First-principles data

crystal; space group; system; method; remark; result
(010) 180° DW in polar Pca21-phase Hf0.875Ce0.125O2; -; with the tetragonal pattern reversed and the polar layers in register, which is locally Pbca, one random arrangement of 168 sites; HSE06 on r2SCAN+rVV10 geometries; not checked against measurements; σ_DW -17 mJ/m²
a-Si3N4 (4.3 F nm⁻², 4.3 NH nm⁻²); -; "etch step (*N)2SiF2 + H(g) → (*N)SiF2• + *NH (H• breaking the Si-N back bond, from the N side; once the site has reacted with 1 HF), at a site with one Si that starts bonded to F at 1.58, F at 1.58, N at 1.72 and N at 1.74 Å, whose 1.74 Å bond breaks, 1.16 nm² cell"; r2SCAN+rVV10; "one patch of a glass that a learned potential made; one site of one small amorphous model; the surface is metastable, as it has a lower form"; "position of the slab's highest filled level prior to reaction, with the vacuum level set to zero -6.28 eV; slab conduction band minimum (CBM) including surface states, relative to vacuum, before reaction -2.10 eV"
amorphous ZrSiO4; -; reaction Si-O + H2 → Si-H + H-O of one molecule with one Si-O bond, at one 1.65 Å bond picked as typical, with the attacked Si bonded to 4 O, and the leaving O to 1 Si and 2 Zr at angles of 98° and 139° to the bond; transition-state theory on r2SCAN+rVV10; "not checked against measurements; a learned potential made the glass; may be several orders of magnitude too high; the search is unsure in glasses with a metal; includes the molecule's move from another atom, where it may react more easily; the attacked bond doesn't fully break; no tunnelling or back reaction"; base-10 logarithm of the unimolecular rate constant in s⁻¹ for reaction of the pre-reactive complex at 25 °C -26.9
a free-standing (101) film of 8 cation layers cut from polar orthorhombic (Pca21) HfO2; -; polar axis c, with 1 HF taken up on each face per 36 Å² cell; r2SCAN+rVV10; "not checked against measurements; includes the effect of the field from its faces' net charge; it may have no barrier to the lower form; only metastable"; "slab energy in excess of the bulk crystal and free HF at 0 K, divided by the total area of both surfaces 1.005 J m⁻²; total energy referenced to the bulk monoclinic (P21/c) crystal and isolated HF molecules at T = 0 K 330.1 meV per cation; E − E_min (E_min: lowest energy found for this film) 41 meV per cation"
hexagonal GaN; -; Mn incorporated on the Ga sublattice adjacent to In incorporated on the Ga sublattice, charge +1, spin 3/2, about C1 symmetry, nucleus: Ga with 4 N at 1.92 to 1.95 Å, 3.26 Å from the atom with the most spin; hybrid DFT (HSE06); the isotropic part lacks core polarization; "Fermi contact term for ⁶⁹Ga 26.1 MHz; axial hyperfine coupling constant b of ⁶⁹Ga (with A∥ = a + 2b) 1.96 MHz"
Ni3Si; Pm-3m; vacancy-mediated Ti diffusion, on Ni's site, paired with a vacancy of Ni; DFT (r2SCAN); not checked against measurements; solute–vacancy binding energy (positive = attractive) 0.19 eV
bare buckled-dimer Ge(100)-p(2×2) + Cl (6.3 nm⁻²); -; recoil ejection of GeCl from the surface, kick along the outward normal to the group GeCl as a whole, which has 3 Ge-Ge bonds to the surface and whose Ge lies 2.03 Å below the highest atom, 1.28 nm² cell at 0 K; r2SCAN+rVV10 on r2SCAN geometries; the same calculation in r2SCAN missed its lab check on differences between elements' cohesive energies; ΔE for removal of neutral GeCl to infinity (all atoms frozen) 5.09 eV
monoclinic ZrO2; P21/c; Nb on Zr's site next to interstitial O, charge -2, spin 1/2, about C1 symmetry, nucleus: Zr with 7 O at 2.05 to 2.38 Å, 3.42 Å from the atom with the most spin; r2SCAN on HSE06 geometries; "hardly checked against measurements for such a metal; the isotropic part is numerically unsure by about 3 MHz; the isotropic part lacks core polarization; in a test radical the isotropic part was over 25% off the all-electron value"; ⁹¹Zr isotropic hyperfine coupling constant -4.41 MHz